Computed values

| formula | symmetry | system | method | remark | result |
|---|---|---|---|---|---|
| gas-phase dissociative ionization e⁻ + WOCl4(PMe3) → WOCl3(PMe3) + Cl⁺ + 2 e⁻ | - | - | PBE0-D3(BJ)//ωB97X-D3(BJ) | not checked against measurements | thermochemical threshold at 0 K 15.19 eV |
| adsorbate-free hexagonal La₂O₃(0001) surface | - | reaction La(HCOO)2* + HCOOH(g) → La(HCOO)3* + H* (on O) at a top La atom (originally bonded to 6 O), 1.20 nm² cell | RPBE//r2SCAN+rVV10 | not checked against measurements | reaction energy of the ligand's uptake -1.13 eV |
| gas-phase dissociative ionization e⁻ + WCl5(SMe) → WCl4(SMe)⁺ + Cl + 2 e⁻ | - | - | PBE0-D3(BJ)//ωB97X-D3(BJ) | not checked against measurements | thermochemical threshold at 0 K 10.07 eV |
| methylated amorphous SiO₂ with 2.8 × 10¹⁴ Si-CH₃/cm² and 1.4 × 10¹⁴ OH/cm² (SiOCH model) | - | reaction O-H* + SiH2(NEt2)2 → O-SiH2(NEt2)* + HNEt2 (SiH2(NEt2)2 = bis(diethylamino)silane) at a full inhibitor layer of (dimethylamino)trimethylsilane (bound by SiMe3(NMe2) + H* → SiC3H9* + C2H7N; 0.7 per nm²), 1.45 nm² cell | r2SCAN+rVV10 | not checked against measurements; a higher saddle may lie on the way; an unconfirmed saddle; one patch of a glass that a learned potential made; the slab may have a lower form | transition-state energy referenced to the reactants at infinite separation 0.29 eV; energy barrier with respect to the adsorbed state 1.05 eV; TS energy on the inhibited surface relative to that on the uninhibited surface, each at its best site 0.88 eV |
| pre-reaction complex in the gas-phase reaction of MoF₆ with Si(NH₂)(OSiH₃)₃ to give Mo(NHSi(OSiH₃)₃)F₅ and HF | - | singlet; second reactant: a molecular model of an amino group on oxide; surface modeled: silicon oxynitride | r2SCAN-D4//ωB97X-D3(BJ) | not checked against measurements | enthalpy minus the summed enthalpies of the isolated reactants, all at 298 K -45.0 kJ/mol |
| O₂ adsorbate on IrSi(011) with Si termination, indexed with axes b < a < c | - | - | rev-vdW-DF2 | some starts fell apart, so it may be short-lived | closest O(ads)–Si(surf) contact 1.72 Å; O–O bond length in the adsorbate 1.55 Å |
| YSi | Cmcm | Si interstitial (Siᵢ), in an open site, not as a dumbbell, lowest such form found | PBEsol + dilute-defect thermodynamics with r2SCAN vibrations | not checked against measurements | base-10 logarithm of the equilibrium number of defects per lattice site at 400 °C in the stoichiometric compound -20.1; base-10 logarithm of the equilibrium number of defects per lattice site at 400 °C in off-stoichiometric material with 0.2 at.% excess silicon -12.9; base-10 logarithm of the equilibrium number of defects per lattice site at 400 °C in off-stoichiometric material with 0.2 at.% excess yttrium -34.1 |
| the gas-phase dissociative ionization e⁻ + ReBr → Re⁺ + Br + 2 e⁻ | - | - | CCSD(T)//ωB97X-D3(BJ) | not checked against measurements; a ground state's spin is unsure | thermochemical threshold at 0 K 10.22 eV |
| reaction of adsorbed MoO₂Cl₂ with adsorbed B to give adsorbed MoO₂Cl and adsorbed BCl on Mo(110) pre-covered with 23.2 B atoms per nm² | - | 1.12 nm² cell | optB88-vdW//rev-vdW-DF2 | the same calculation in rev-vdW-DF2 missed its lab check on clean surfaces' barriers; the barrier may be far too high, as the path may not begin at the reactant's lowest pose; it binds differently on the clean surface | coverage-induced shift of the transition-state energy from its clean-surface value, both relative to the gas phase 3.66 eV |
| V_O in amorphous In-Ga-Zn-O (In:Ga:Zn = 5:1:3 at. ratio) | - | mean over samples | HISS | a learned potential made the glass; not checked against measurements; some of its traps are shallow in r2SCAN, and may ionise in a larger cell | CTL (+2/0) depth from the CBM, most stable site at each charge -0.17 eV |
| oxygen vacancy (V_O) in the vicinity of the Al₂O₃/Al₀.₂₅Ga₀.₇₅N(0001) interface | - | 0.8 Å into the amorphous Al2O3 from interface 1, the Ga face, (0001), of Al0.25Ga0.75N against Al2O3, total charge 0, reaction: the O vacancy + H2 → 2 H on its cations | HISS | one path at one site in one model; an end point may not be fully relaxed; the path dips below its end; the products have a lower arrangement; not checked against measurements | EFS relative to neutral site + H₂(g) 0.46 eV |
| SiC | P6₃mc | silicon interstitial at the 90-degree Si-core basal-plane Shockley partial, 4H polytype, Burgers vector 1/3⟨1-100⟩, line along ⟨11-20⟩, glide plane (0001), core structure: glide set, with the double-period reconstruction, one defect per 12.3 Å of line | r²SCAN | - | distance of the lowest-energy site from the dislocation core centre, charge state +1 0.4 Å; Voronoi excess volume, before segregation, of its most favourable core site at charge +1 2.7 % |